First-principles data

[r2SCAN+rVV10] In₂Po₅ in C2/m: average Bader charge of In = 0.63 e, average Bader charge of Po = -0.25 e
[r2SCAN] DyLiO₂ in P2₁/c: average Bader charge of Li = 0.89 e, average Bader charge of Dy = 2.14 e, average Bader charge of O = -1.51 e
[r2SCAN+U] RaSr2Mn2Si4O14 in C2: average Bader charge of Ra = 1.69 e, average Bader charge of Sr = 1.67 e, average Bader charge of Mn = 1.85 e, average Bader charge of Si = 3.31 e, average Bader charge of O = -1.57 e
[r2SCAN] Al₃Pd₂Gd in P6/mmm: average Bader charge of Gd = 1.59 e, average Bader charge of Pd = -2.29 e, average Bader charge of Al = 1.00 e
[r2SCAN] Ca5In2Sn in I4/mcm: average Bader charge of Ca = 1.31 e, average Bader charge of In = -1.95 e, average Bader charge of Sn = -2.65 e
[r2SCAN] GaZrMg in I4/mmm: average Bader charge of Zr = 1.24 e, average Bader charge of Ga = -2.43 e
[r2SCAN+rVV10] Ba4S in Pm-3m: average Bader charge of Ba = 0.46 e, average Bader charge of S = -1.56 e
[r2SCAN] TiHf₅ in Imm2: average Bader charge of Hf = -0.05 e, average Bader charge of Ti = 0.26 e